Q: What does DFT (r2SCAN) give for Sr₂₁B₆N₂₀ (space group P2)?
A: The D_calc is 4.22 g/cc, the E_compound − E_competing phases is 33 meV atom⁻¹ and the cohesive energy is 4.66 eV atom⁻¹.

Q: What does r2SCAN+rVV10 give for Be₄CdTe₅ (space group P2₁)?
A: The D_calc is 5.35 g/cc, the E_compound − E_competing phases is 24 meV atom⁻¹ and the cohesive energy is 3.39 eV atom⁻¹.

Q: What does DFT (r2SCAN) give for Mn₃La₄O₁₂ (space group Cmce)?
A: The D_calc is 6.65 g/cc, the E_compound − E_competing phases is 76 meV atom⁻¹ and the cohesive energy is 6.07 eV atom⁻¹.

Q: What does r2SCAN+U give for Mo₂ScO₆ (space group P2₁)?
A: The D_calc is 5.28 g/cc and the E_compound − E_competing phases is 33 meV atom⁻¹.

Q: What does DFT (r2SCAN) give for Zn₂Ir₃Nb (space group P-3m1)?
A: The D_calc is 15.10 g/cc, the E_compound − E_competing phases is 94 meV atom⁻¹, the cohesive energy is 5.54 eV atom⁻¹ and the DOS at the Fermi level is 0.47 per eV per atom.

Q: What does DFT (r2SCAN) give for Au₂NbTa₂ (space group I4/mmm)?
A: The D_calc is 16.03 g/cc, the E_compound − E_competing phases is -1 meV atom⁻¹, the cohesive energy is 6.02 eV atom⁻¹ and the DOS at the Fermi level is 0.63 per eV per atom.

Q: What does DFT (r2SCAN) give for Al₇Co₂Fe₂ (space group C2/m)?
A: The D_calc is 4.77 g/cc, the E_compound − E_competing phases is 53 meV atom⁻¹, the cohesive energy is 4.29 eV atom⁻¹ and the DOS at the Fermi level is 0.20 per eV per atom.

Q: What does HSEsol give for LaCu16Ga8Al7Te32 (space group P-4)?
A: The D_calc is 5.70 g/cc and the E_compound − E_competing phases is 30 meV atom⁻¹.

Task: estimate the r2SCAN+U result for WVO₅ (space group P-1).
Answer: D_calc 5.79 g/cc and E_compound − E_competing phases 9 meV atom⁻¹

Task: estimate the DFT (r2SCAN) result for Ga₂InScN₄ (space group Pc).
Answer: D_calc 5.65 g/cc, E_compound − E_competing phases 106 meV atom⁻¹ and cohesive energy 4.70 eV atom⁻¹

Task: estimate the DFT (r2SCAN) result for Nb₆Li₅KO₁₂ (space group P6₃/mmc).
Answer: D_calc 5.68 g/cc, E_compound − E_competing phases 9 meV atom⁻¹ and cohesive energy 5.95 eV atom⁻¹

Task: estimate the DFT (r2SCAN) result for PtSrO₃ (space group R-3).
Answer: D_calc 7.80 g/cc, E_compound − E_competing phases 113 meV atom⁻¹ and cohesive energy 4.82 eV atom⁻¹

Task: estimate the r2SCAN+rVV10 result for Lu₂NaCsTe₄ (space group P6₃/mmc).
Answer: D_calc 6.28 g/cc, E_compound − E_competing phases 2 meV atom⁻¹ and cohesive energy 4.17 eV atom⁻¹

Q: What does r2SCAN+rVV10 give for MgBeC (space group P4/nmm)?
A: The D_calc is 2.78 g/cc, the E_compound − E_competing phases is 176 meV atom⁻¹ and the cohesive energy is 4.44 eV atom⁻¹.

Q: What does DFT (r2SCAN) give for IrW₃Nb₂ (space group P4/mmm)?
A: The D_calc is 15.77 g/cc, the E_compound − E_competing phases is 111 meV atom⁻¹, the cohesive energy is 7.47 eV atom⁻¹ and the DOS at the Fermi level is 0.56 per eV per atom.

Q: What does DFT (r2SCAN) give for GaTaLi₂ (space group F-43m)?
A: The D_calc is 7.28 g/cc, the E_compound − E_competing phases is 483 meV atom⁻¹, the cohesive energy is 3.25 eV atom⁻¹ and the DOS at the Fermi level is 0.35 per eV per atom.